DFT results

Q: What does GGA-PBEsol give for the lead magnesium sulfide Pb3Mg2S5 (I4/mmm)?
A: The minimum optical phonon frequency ω_min at the Γ point (imaginary modes negative) is -101.6 cm⁻¹.

Task: estimate the N12 result for Ga2ScAl3N4P2 (Cm).
Answer: ΔH_f -0.57 eV atom⁻¹

Q: What does MACE-MPA-0 (machine-learned potential) give for the indium gallium aluminum nitride In5Ga2AlN8 (P3m1)?
A: The V/N is 14.3 Å3/atom.

Q: What does GGA-PBEsol give for the Nb-Ru-Mo compound NbRu4Mo (C2/m)?
A: The V/N is 14.6 Å3/atom.

Task: estimate the HSE12s result for the Mn-Fe-Co-Ni compound MnFe2CoNi (Fmm2) (under uniaxial strain of +1% in the [010] direction).
Answer: density of states within about 0.2 eV of the Fermi energy 0.272 states/eV per atom, near-E_F spin polarization -22.05 % and largest single-site spin moment (m_max) 3.745 Bohr magnetons

Q: What does r2SCAN+D3(BJ) give for Hf2Ta2Se7Te (Pm)?
A: The lattice parameter along the a axis is 6.309 Å, the b lattice parameter is 3.640 Å, the cell length c is 12.67 Å, the density ρ is 7.986 g cm⁻³, the average nearest-neighbor distance is 2.640 Å and the β (conventional cell) is 90.03 degrees.

Q: What does PET-OMAD-S (machine-learned potential) give for the potassium sodium gold arsenide K3NaAu2As2 (Pm)?
A: The minimum optical phonon frequency ω_min at the Γ point (imaginary modes negative) is 47.60 cm⁻¹.

Task: estimate the DFT-LDA result for C9H9ClO3 (P2_1) (P = 1.5 GPa).
Answer: calculated lowest direct bandgap 2.748 eV

Task: estimate the GGA-PBEsol result for the calcium tin telluride Ca2SnTe3 (P-3m1).
Answer: harmonic mean of the directional hole effective masses 0.309 m0, Hill shear modulus 24.81 GPa, Hill Young's modulus E_H 62.20 GPa, elastic stiffness coefficient c11 71.87 GPa and elastic stiffness coefficient c12 21.04 GPa

Task: estimate the AM05 result for the Hg-In compound HgIn7 (Fm-3m).
Answer: density of states within about 0.2 eV of the Fermi energy 0.386 states/eV per atom

Task: estimate the AK13 result for C2H6N10O2 (P-1) (remark: doubtful).
Answer: CBM effective mass 5.82 m0

Q: What does HSE06 hybrid DFT give for the cesium copper silver arsenide Cs4CuAgAs2 (C2/m) (remark: doubtful: it includes the strain energy of another functional's geometry)?
A: The ΔH_f is -0.40 eV atom⁻¹.